Calculated properties

DFT-r2SCAN predicts that Ba3Pt2Zn2As4 [C2/m, no. 12] has a density of 7.60 g/cm³, an energy above competing phases of 107 meV/atom, a cohesive energy of 3.81 eV/atom and a states at Fermi level of 0.21 per eV per atom.

r²SCAN+rVV10 predicts that CdZnGe2As4 [I-4, no. 82] has a density of 5.48 g/cm³, an energy above competing phases of 10 meV/atom and a cohesive energy of 3.09 eV/atom.

DFT-r2SCAN gives BaZrTeO6 [P312, no. 149] a density of 5.14 g/cm³, an energy above competing phases of 14 meV/atom and a cohesive energy of 5.54 eV/atom.

r²SCAN+rVV10 gives BaSr2Y2Cu2PtO10 [Cm, no. 8] a density of 6.60 g/cm³, an energy above competing phases of 13 meV/atom and a cohesive energy of 5.66 eV/atom.